r2SCAN with a full core hole gives an O atom (neighbours Ga at 1.88 Å (which has 4 O), Ga at 1.95 Å (4 O), Zn at 2.06 Å (4 O), Zn at 2.23 Å (5 O)) in low-density amorphous InGaZnO4 (5.53 g/cm³) (defect-free, melt-quenched sample 2, broadened by 1 eV, energy scale aligned to the experimental peak of ZnO) (remark: such values missed their lab check; a learned potential made the glass) an onset of the O K-edge absorption (where the cross-section reaches 0.25 Mb) of 532.66 eV, a centroid of the O K-edge absorption (over 528 to 548 eV) of 538.28 eV, a peak energy of the O K-edge absorption (1st of 2 peaks) of 535.2 eV and a peak energy of the O K-edge absorption (2nd of 2 peaks) of 540.1 eV.
r2SCAN with a full core hole predicts that an O atom (neighbours Zn at 2.02 Å (which has 5 O), In at 2.15 Å (6 O), In at 2.17 Å (6 O), In at 2.20 Å (5 O)) in amorphous 4:1:1 indium-gallium-zinc oxide (defect-free, quenched sample 4, rearranged to a lower-energy structure, broadened by 1 eV, energy axis aligned to the experimental ZnO peak) (remark: such values missed their lab check; a learned potential made the glass) has an onset of the O K-edge absorption (where the cross-section reaches 0.25 Mb) of 531.96 eV, a centroid of the O K-edge absorption (over 528 to 548 eV) of 538.42 eV, a peak energy of the O K-edge absorption (1st of 2 peaks) of 534.9 eV and a peak energy of the O K-edge absorption (2nd of 2 peaks) of 537.1 eV.
LAK with a full core hole on r2SCAN geometries gives an O atom (neighbours Zn at 1.91 Å (which has 4 O), Zn at 1.91 Å (4 O), Zn at 1.94 Å (4 O), Zn at 2.05 Å (5 O)) in amorphous In-Zn oxide (In:Zn = 1:3) (defect-free, quenched sample 4, 1 eV broadening, energy scale calibrated to ZnO's measured peak) (remark: such values missed their lab check; a learned potential made the glass) an onset of the O K-edge absorption (where the cross-section reaches 0.25 Mb) of 532.42 eV, a centroid of the O K-edge absorption (over 528 to 548 eV) of 538.73 eV, a peak energy of the O K-edge absorption (1st of 3 peaks) of 534.6 eV, a peak energy of the O K-edge absorption (2nd of 3 peaks) of 536.4 eV and a peak energy of the O K-edge absorption (3rd of 3 peaks) of 543.1 eV.
r2SCAN with half a core hole predicts that an O atom (neighbours In at 2.12 Å (which has 5 O), In at 2.14 Å (5 O), In at 2.20 Å (5 O), Zn at 2.32 Å (5 O)) in amorphous 10:1:1 indium-gallium-zinc oxide (defect-free, melt-quenched sample 1, broadened by 1 eV, energy scale aligned to the experimental peak of ZnO) (remark: such values missed their lab check; a learned potential made the glass) has an onset of the O K-edge absorption (where the cross-section reaches 0.25 Mb) of 531.40 eV, a centroid of the O K-edge absorption (over 528 to 548 eV) of 538.15 eV, a peak energy of the O K-edge absorption (1st of 2 peaks) of 533.5 eV and a peak energy of the O K-edge absorption (2nd of 2 peaks) of 537.1 eV.
r2SCAN with half a core hole gives an O atom (neighbours Ga at 1.88 Å (which has 4 O), Ga at 1.88 Å (4 O), Ga at 1.96 Å (5 O)) in glassy Ga2O3 (defect-free, melt-quenched sample 2, broadened by 1 eV, energy scale aligned to the experimental peak of ZnO) (remark: such values missed their lab check; a learned potential made the glass) an onset of the O K-edge absorption (where the cross-section reaches 0.25 Mb) of 533.22 eV, a centroid of the O K-edge absorption (over 528 to 548 eV) of 539.29 eV, a peak energy of the O K-edge absorption (1st of 3 peaks) of 534.9 eV, a peak energy of the O K-edge absorption (2nd of 3 peaks) of 539.3 eV and a peak energy of the O K-edge absorption (3rd of 3 peaks) of 546.3 eV.
r2SCAN with half a core hole predicts that an O atom (neighbours Zn at 1.97 Å (which has 4 O), Zn at 2.02 Å (4 O), In at 2.08 Å (5 O), Zn at 2.10 Å (5 O); 2.47 Å from the defect) at an O vacancy (charge +2; the missing O was bonded to 2 In and 2 Zn; nearest metals Zn at 2.1 Å, In at 2.4 Å, In at 2.5 Å, Zn at 2.5 Å and In at 3.2 Å) in amorphous In-Ga-Zn oxide (In:Ga:Zn = 3:1:2) (1 eV broadening, energy scale calibrated to ZnO's measured peak) (remark: such values missed their lab check; a learned potential made the glass) has an onset of the O K-edge absorption (where the cross-section reaches 0.25 Mb) of 531.27 eV, a centroid of the O K-edge absorption (over 528 to 548 eV) of 538.84 eV, a peak energy of the O K-edge absorption (1st of 5 peaks) of 533.8 eV, a peak energy of the O K-edge absorption (2nd of 5 peaks) of 535.7 eV, a peak energy of the O K-edge absorption (3rd of 5 peaks) of 537.9 eV and a peak energy of the O K-edge absorption (4th of 5 peaks) of 541.2 eV.
r2SCAN with half a core hole gives an O atom (of a hydroxyl; neighbours In at 2.10 Å (which has 4 O), In at 2.13 Å (5 O); H at 0.983 Å; 0.98 Å from the defect) at interstitial H (charge +1; as a hydroxyl; nearest metals In at 2.7 Å, In at 2.8 Å, In at 3.1 Å, In at 3.2 Å and In at 3.2 Å) in glassy In2O3 (1 eV broadening, energies calibrated against the measured ZnO peak) (remark: such values missed their lab check; a learned potential made the glass; includes a lasting rearrangement of the glass) an onset of the O K-edge absorption (where the cross-section reaches 0.25 Mb) of 532.90 eV, a centroid of the O K-edge absorption (over 528 to 548 eV) of 539.81 eV, a peak energy of the O K-edge absorption (1st of 2 peaks) of 534.2 eV and a peak energy of the O K-edge absorption (2nd of 2 peaks) of 539.0 eV.
LAK with a full core hole on r2SCAN geometries gives an O atom (neighbours In at 2.19 Å (which has 4 O), In at 2.20 Å (5 O), In at 2.21 Å (6 O), In at 2.24 Å (5 O); 2.76 Å from the defect) at an O vacancy (charge 0; the missing O was bonded to 2 In and 1 Ga; nearest metals Ga at 1.7 Å, In at 1.9 Å, In at 2.0 Å, Ga at 3.7 Å and In at 3.7 Å) in amorphous In-Ga oxide (In:Ga = 1:1) (1 eV broadening, energy scale calibrated to ZnO's measured peak) (remark: such values missed their lab check; a learned potential made the glass; the structure isn't a minimum in HSE06) an onset of the O K-edge absorption (where the cross-section reaches 0.25 Mb) of 531.03 eV, a centroid of the O K-edge absorption (over 528 to 548 eV) of 538.17 eV, a peak energy of the O K-edge absorption (1st of 3 peaks) of 532.2 eV, a peak energy of the O K-edge absorption (2nd of 3 peaks) of 535.8 eV and a peak energy of the O K-edge absorption (3rd of 3 peaks) of 539.3 eV.